Simulation summary

otherwise H-covered Si(001)-2×1 with rebonded SB steps, reaction Si2H6(g) → Si2H5* + H* (dissociative adsorption) at two neighbouring rebonded atoms at a step's foot (bare Si and bare Si), 4.73 nm² cell by rev-vdW-DF2//r2SCAN+rVV10 (remark: r2SCAN+rVV10 missed its lab check on barriers) -> Ea from the adsorbed state -0.06 eV, transition-state energy relative to the separated reactants -0.52 eV, reverse reaction barrier 2.06 eV, overall reaction barrier, maximum energy rise from any state to a subsequent state 0.00 eV
methylated amorphous SiO2 (a model of SiOCH), with 2.8 Si-CH3 and 1.4 OH per nm², reaction acetone → C3H6O(CH3)* (in which the surface's Si-C bond parts, with what it took from the surface in brackets), 1.45 nm² cell by rev-vdW-DF2//r2SCAN+rVV10 (remark: r2SCAN+rVV10 missed its lab check on barriers; one patch of a glass that a learned potential made; the slab may have a lower form) -> activation barrier relative to the adsorbed state 2.94 eV, transition-state energy relative to the separated reactants 2.15 eV